Calculated properties

[r²SCAN] germanium (#227), ordered Se-for-Ge substitution (1 per 16 Ge sites), neutral Ge15Se supercell, space group F-43m, (111)[11-2] shear, all other stress components relaxed (remark: past the peak, where the crystal may have given way): relative volume change at 36.8% shear strain = -5.5 %